DFT results

We ran LDA on wurtzite Ga0.75Sc0.25N alloyed with Y at 2.08% of the cation sites (zero pressure, one Ga35Sc12YN48 SQS) (remark: not checked against measurements) and found that its cell parameter a is 3.251 angstrom and its c is 5.157 angstrom.
When Au4 In2 K1 (I4/mcm, no. 140) (after r2SCAN structural relaxation) is calculated with LAK, the vF (Fermi-surface average) is 9.91 ×10⁵ m/s.
We ran RPBE//r²SCAN+rVV10 on a full inhibitor layer of benzenethiol (bound by PhSH → C6H5* + S* + ½ H2) on bare Ru(0001) (1.57 nm² cell, 1.9 molecules per nm²) (remark: r2SCAN+rVV10 missed its lab check on layers' densities and losses; the first product reacted further; this form may be reached only by further steps) and found that its average reaction energy per molecule is -2.13 eV and its reaction energy for refilling the vacancy left by the most weakly bound molecule is -1.61 eV.
When the gas-phase dissociative electron attachment e⁻ + Si(SiCl3)Cl → Si(SiCl3) + Cl⁻ is calculated with PBE0-D3(BJ)//ωB97X-D3(BJ) (remark: not checked against measurements), the thermochemical threshold at 0 K is 0.58 eV.
When MoCl5 adsorbed on a full inhibitor layer of acetic acid (bound by AcOH + OH* → C2H3O2* + H2O; 3.4 per nm²) on a-SiO2 with an OH site density of 4.1 sites/nm² (1.45 nm² supercell) is calculated with r²SCAN+rVV10 (remark: not checked against measurements; one patch of a glass that a learned potential made; the slab has a lower form), the molecular adsorption energy (negative if bound) is -1.18 eV.
We ran a mean-field microkinetic model on RPBE//rev-vdW-DF2 (worse than guessing on published processes) on three-step thermal ALD of Rh on the Rh(111) surface with sequential RhH(PF3)4, HI and H2 exposures (doses: 10 Pa for 2 s then 100 Pa for 10 s then 100 Pa for 10 s, with 5 s purges) (remark: this model missed its lab check; no growth of Rh; that may be false, as this functional puts deposition too far uphill) and found that its net growth per cycle (GPC) of Rh at 100 °C is 0.00 atoms/nm², its net growth per cycle (GPC) of Rh at 200 °C is 0.00 atoms/nm², its net growth per cycle (GPC) of Rh at 300 °C is 0.00 atoms/nm² and its net growth per cycle (GPC) of Rh at 400 °C is 0.00 atoms/nm².
When wurtzite GaN with 8.33% Zn and 4.17% Ta on the cation sublattice (zero pressure, one Ga42Zn4Ta2N48 SQS) is calculated with LDA (remark: not checked against measurements), the cell parameter a is 3.169 angstrom and the c is 5.156 angstrom.
We ran rev-vdW-DF2//r²SCAN+rVV10 on the reaction [C5H4N]* + Hf(NMe2)4 → NMe2* + [C5H4N]Hf(NMe2)3* (Hf(NMe2)4 = tetrakis(dimethylamido)hafnium) at a full inhibitor layer of pyridine (bound by pyridine → C5H4N* + ½ H2; 4.6 per nm²), less one molecule per cell, on bare Mo(110) slab (1.54 nm² supercell) (remark: not checked against measurements; from a constrained structure, not a true saddle) and found that its apparent activation energy relative to the separated reactants is 0.98 eV and its ΔE‡ (from the adsorbed state) is 1.52 eV.
We ran r2SCAN on cation-codoped polar orthorhombic HfO2 containing Y (12.5% of cation sites) and Nb (12.5% of cation sites) (fully relaxed (zero stress), one Hf24Y4Nb4O64 SQS realization, single ferroelectric domain, Voigt axes 1 ∥ long lattice vector and 3 ∥ P counted from fluorite) (remark: not checked against measurements) and found that its stiffness tensor element c44 is 87 GPa, its stiffness tensor element c55 is 78 GPa and its stiffness tensor element c66 is 121 GPa.
We ran PBEsol on r²SCAN+rVV10 geometries on Ba-doped SrTiO3 perovskite (4 Ba replacing Sr per 8 f.u.) (one quasi-random cell, (001) film at +3% biaxial strain, space group Ama2, pseudocubic axes a ≤ b) (remark: not checked against measurements; for one orientation of the dopants) and found that its ⟨Z*aa⟩ of Ti is 5.51 e, its avg. Ti Born effective charge (BEC, bb component) is 5.51 e, its mean titanium Born dynamical charge along c is 6.88 e, its ⟨Z*aa⟩ of O is -2.74 e, its avg. O Born effective charge (BEC, bb component) is -2.74 e and its mean oxygen Born dynamical charge along c is -3.17 e.
When the 90° Shockley partial dislocation on the basal plane in C1 Si1 (P6_3mc, no. 186) (4H polytype, Burgers vector 1/3⟨1-100⟩, line along ⟨11-20⟩, glide plane (0001), core structure: glide set, with the double-period reconstruction, dipole array with cores 19 Å apart) is calculated with r2SCAN (remark: the same calculation in HSE06 missed its lab check), the highest occupied electronic state of the two cores, referenced to the bulk valence band edge (bulk Eg = 2.61 eV) is 0.48 eV and the LUMO energy above the bulk valence-band edge, both cores considered, with a bulk bandgap of 2.61 eV is 2.40 eV.
When lutetium–silicon divacancy in Lu1 Si1 (Cmcm, no. 63) is calculated with RPBE (remark: the same calculation in r2SCAN missed its lab check on diffusion in compounds), the migration energy Em (∥ c) is 1.24 eV and the activation energy for diffusion along c (formation + migration), stoichiometric crystal at 300 °C is 4.28 eV.
We ran LDA on TiO2 in the rutile structure with Zr occupying 1 of the Ti sites in 8 formula units ((110) film at -2% biaxial strain, space group Imm2, the ideal rutile cell's axes a ≤ b, single domain at 0 K and fixed strain) (remark: the same calculation in r2SCAN+rVV10 missed its lab check; for one orientation of the dopants; the cell is polar, so this may be a frozen ferroelectric's response; undoped rutile TiO2 comes out much too soft) and found that its average static permittivity ⟨εs⟩ is 91.6, its static εr perpendicular to the film surface is 113, its εa(0) is 92.3, its static relative permittivity along the b axis is 92.3 and its static k value in the c direction is 90.2.
We ran LC-ωPBE-D3(BJ)/SMD//B3LYP-D4 with no outer waters and a literature proton hydration energy on the aqueous half-reaction [Ir(NH3)3(H2O)3]⁴⁺ + e⁻ ⇌ [Ir(NH3)3(H2O)3]³⁺ (remark: the same calculation in ωB97M-V/SMD missed its lab check; the method's mean absolute error on like measurements is 0.44 V) and found that its E° vs SHE is 2.96 V.
When an O atom (in C5HF6O2; bonded to C, and to Ga of the surface) of reacted hexafluoroacetylacetone (enol) (split into C5HF6O2 (on Ga and O) and H (on O)) on pristine (010) facet of β-phase Ga2O3 (θ = 0.73 nm⁻²) is calculated with r²SCAN ΔSCF on r²SCAN+rVV10 geometries (remark: its lab check passed, but had no case like this; the surface is metastable, as it has a lower form; other products may be lower), the O 1s XPS peak position on a binding-energy scale zeroed at the adsorbate-free surface's vacuum level and calibrated with one measured line is 537.44 eV, the O 1s CLS relative to the substrate component is 1.10 eV, the initial-state contribution to the O 1s core-level shift relative to the substrate peak is 0.34 eV and the final-state contribution to the O 1s core-level shift relative to the substrate peak is 0.76 eV.
We ran scalar-relativistic r²SCAN on a pair of neutral C and Ni atoms in vacuum (lowest state identified, spin-unrestricted SCF) and found that its 2M_S at R = 0.9 Å is 2, its 2M_S at R = 1 Å is 2, its 2M_S at R = 1.1 Å is 2, its 2M_S at R = 1.2 Å is 0.00, its 2M_S at R = 1.3 Å is 0.00 and its 2M_S at R = 1.4 Å is 0.00.
We ran DD-r²SCAN on substitutional Co on the Hf site (Co_Hf) in ordered Hf0.5Zr0.5O2 (Pc, no. 7) (N↑ − N↓ equivalent to 4 μB at q = -1 and 3 μB at q = -2) (remark: the host also self-traps holes; such values missed their lab check) and found that its full width at half maximum of the emission band at 0 K for hole capture at charge -2 is 0.50 eV.
We ran r²SCAN+rVV10 on the reaction GeH3* → GeH2* + H* (decomposition of an adsorbed fragment; the group's H moves to a surface Ge atom that is bonded to its site, and its Ge atom bonds to a surface Ge atom that is bonded to its site) at neighbouring atoms of two dimers in one row (Ge-GeH3 and Ge-H) on (001)-(2×1) surface of Ge, clean away from the reaction site (2.56 nm² surface cell) and found that its ZPE correction to Ea is -0.05 eV.
We ran r2SCAN on substitutional Re on the Zr site (Re_Zr) in monoclinic ZrO2 (P2_1/c, no. 14) (N↑ − N↓ equivalent to 0 μB at q = -3 and 1 μB at q = -4, higher-lying local minimum at q = -3) (remark: one charge is never the lowest (negative U); a lower electronic state was found; the host also self-traps holes; such barriers missed their lab check, and real ones can be far lower) and found that its hole capture barrier from Marcus theory (initial charge state -4) is 1.67 eV.
We ran optB88-vdW//rev-vdW-DF2 on the reaction Ir(Me-amd)(CO)* → Ir(CO)* + Me-amd* on Si-terminated IrSi(011) (axes b < a < c) (Me-amd: N,N'-dimethylacetamidinate) (remark: the same calculation in rev-vdW-DF2 missed its lab check) and found that its transition-state energy relative to the adsorbed reactant is 0.48 eV.
We ran HSE06 on r²SCAN geometries on Si:Sb (Fd-3m, [Sb] = 7.7×10²⁰ cm⁻³, 1.56% of Si sites) (regularly spaced neutral dopants, constrained to the pristine r2SCAN cell, no SO coupling) (remark: not checked against measurements) and found that its ratio of doped to pristine band group velocity at the Fermi level, with supercell folding corrected for is 1.01, its spectral weight of the unfolded band at the Fermi surface is 91 %, its fraction of the band's weight on antimony at the Fermi surface is 5.8 % and its projected weight of the undoped band on the atom to be replaced, at the Fermi surface is 1.6 %.
When the Σ3 (110) twist grain boundary in rock-salt TiN is calculated with r2SCAN (remark: not checked against measurements), the ideal fracture energy referenced to plain, relaxed crystal surfaces is 3.36 J/m2 and the Griffith work of fracture of the perfect crystal on the boundary planes is 5.93 J/m2.
When gaseous TiC6Cl2H14O2 in the saturated vapor over solid Ti2(OiPr)4Cl4 (2 formula units per primitive cell of the P21/c molecular crystal) is calculated with PBE0-D4//rev-vdW-DF2 (remark: the same calculation in rev-vdW-DF2 missed its lab check on differences between like compounds; melting and decomposition are ignored; this method overstates metal-organics' vapor pressures, on average over tenfold; a very soft mode may overstate the entropy and pressure), the equilibrium mole fraction at the temperature corresponding to a vapor pressure of 1 mmHg is 1.
We ran r²SCAN+rVV10 on the reaction O-H* + AlMe2(OiPr) → O-AlMe(OiPr)* + CH4 (AlMe2(OiPr) = isopropoxodimethylaluminium) at a full inhibitor layer of acetylacetone (enol) (bound by Hacac + OH* → C5H7O2* + H2O; 3.6 per nm²), less one molecule per cell, on a-Al2O3 with an OH site density of 7.2 sites/nm² (1.11 nm² supercell) (remark: one patch of a glass that a learned potential made; the slab has a lower form) and found that its Bader charge of the reacting O atom at the transition state is -1.55 e, its Bader charge of the reacting H atom at the transition state is 0.42 e, its Bader charge of the reacting Al atom at the transition state is 2.50 e and its Bader charge of the reacting C atom at the transition state is -0.61 e.
When antiparallel bilayer SnS2 sliding from AbC AcB to AbC BaC stacking (ε_biaxial = -2%, registry given bottom first, anions in caps) is calculated with rev-vdW-DF2 (remark: not checked against measurements; sensitive to the choice of valence shells), the energy per unit area required to separate the layers is 17.17 meV/Å^2, the interlayer slip barrier is 16.68 meV per unit cell, the barrier height per unit area along the sliding path is 1.484 meV/Å^2 and the critical shear stress for interlayer sliding is 361 MPa.
We ran ωB97M-V/SMD//B3LYP-D4 on the aqueous cleavage of the Si-Si bond of SiH(NH2)2-SiH3 (a cluster model of silicon-rich nitride) by OH⁻ (microsolvated by 3 extra waters, 1 mol/L etchant, associative route) (remark: this method missed its lab check) and found that its electronic energy ΔE of the prereaction complex referenced to the free reactants is -32.5 kJ mol⁻¹, its electronic energy of the Si–O bond-forming first transition state with respect to the separated reactants is -23.3 kJ mol⁻¹, its ΔE_elec of the first intermediate (adduct) vs. separated reactants is -62.0 kJ mol⁻¹, its Eel(TS2, Si–Si breaking) − Eel(separated reactants) is -52.2 kJ mol⁻¹, its ΔEel(separated reactants → IM2, bond broken and new group on the central atom) is -83.8 kJ mol⁻¹ and its electronic energy of the third saddle point (H transfer) relative to the separated-reactant limit is -57.8 kJ mol⁻¹.
When the complex formed by substitutional Nb on the Sn site and substitutional Ga on the Sn site (Nb_Sn–Ga_Sn) in rutile SnO2 (charge 0, atom: Nb with 6 O at 1.92 to 2.08 Å, part of the defect) is calculated with HSE06 ΔSCF on r²SCAN geometries (remark: such values missed their lab check, which had only other elements), the ΔEB(Nb 3d) relative to Nb_Sn (q = +1) is -0.59 eV.
When a Ga atom (bonded to 4 O; 3.84 Å from the defect) at an O vacancy holding one H (charge +1; as H on metal; the missing O was bonded to 3 In and 1 Zn; nearest metals In at 2.0 Å, In at 2.2 Å, Zn at 2.3 Å, In at 2.4 Å and Zn at 3.2 Å) in amorphous In-Ga-Zn oxide (In:Ga:Zn = 4:1:1) is calculated with LAK on r²SCAN geometries (remark: such values missed their lab check; a learned potential made the glass), the ⁷¹Ga C_Q is -24.0 MHz.
We ran r2SCAN on a Si dangling bond (backed by three Si, a centre of the Pb family) near the interface of SiO2 on Si0.75Ge0.25(110) strained to the silicon lattice (0.9 Å into the Si0.75Ge0.25 from interface 1, total charge 0, reaction: Si• + H2 → Si-H + H) (remark: one path at one site in one model; the released atom ends up bonded, not free; the reactants have a lower arrangement; the products have a lower arrangement; only H's modes are counted; the same calculation in HSE06 missed its lab check) and found that its ZPE correction to the forward barrier (H) is -0.096 eV, its ZPE correction to Ea,fwd with D in place of H is -0.068 eV, its ΔZPE‡_rev (H) is -0.163 eV, its ZPE correction to the reverse activation energy (D) is -0.115 eV, its zero-point energy correction to the reaction energy, with hydrogen is 0.067 eV and its ZPE correction to the reaction energy (D) is 0.047 eV.
When substitutional Sb on the B site (Sb_B) in cubic BAs (F-43m, no. 216) is calculated with r²SCAN with HSE06 band edges (remark: an unsure finite-size correction; such peaks were too low in GaN), the emission peak energy for radiative hole capture in charge state +1 is 0.85 eV.
When substitutional Se on the O site (Se_O) in Ga1 In1 O4 Zn1 (P2/m, no. 10) (with an ordered cation distribution, O site with local environment 2 Ga + 2 Zn, mean neighbour distance 2.03 Å, net spin moment 1 μB when the charge is +1 and 0 μB when it is 0, in a metastable geometry when it is 0) is calculated with DD-r²SCAN + one-dimensional multiphonon theory with HSE06 coupling (remark: one charge is never the lowest (negative U); other routes probably dominate; depends on where the coupling is taken; such values missed their lab check badly, and real capture can be far faster), the electron capture cross section by direct multiphonon emission at room temperature for the defect in charge state +1 is 2.2e-21 cm².
When chlorine substituting for oxygen in amorphous gallium zinc oxide with Ga:Zn = 1:1 (in place of an O atom that was bonded to Ga at 1.83 and 1.84 Å and Zn at 1.98 Å, Fermi level at the bottom of the conduction band, with 1/2 Cl2 and 1/2 O2 as references) is calculated with HISS (remark: a learned potential made the glass; not checked against measurements; one site in one model), the formation energy at charge +1 is 3.53 eV.